Computed values

formula	space group	system	functional	remark	net magnetic moment [μB/atom]
tetragonal NaLi2CrO4	I-42m, No. 121	P = 10 GPa	TASK	-	0.1
MnCoNi2	Pmmm	+1.5% biaxial strain in the (001) plane	DFT (LDA)	-	0.0
tetragonal Ti4NbCo5	P4/mmm, No. 123	P = 4 GPa	DFT (r2SCAN)	doubtful	0.5
Cr3Zn3O8	R-3m	spins up-up-down	DFT-PBEsol	-	0.2